DFT results

[TASK] Ca3Ge9B36C (R3m): calculated band gap = 2.36 eV
[HSE06] La4O4SeS2 (Amm2): calculated band gap = 3.17 eV
[r2SCAN] LaTiO2N (I212121): calculated band gap = 1.60 eV
[r2SCAN] Ru2Ge (Pnma): calculated band gap = 0.00 eV
[r2SCAN] MgAg5Al2 (Fmm2): calculated band gap = 0.00 eV
[HSE06] Mg2Cd2TeSe3 (Cm): calculated band gap = 1.99 eV
[r2SCAN] SrPd2Cd9 (I41/amd): calculated band gap = 0.00 eV
[r2SCAN] Hf3SiN (Cmcm): calculated band gap = 0.00 eV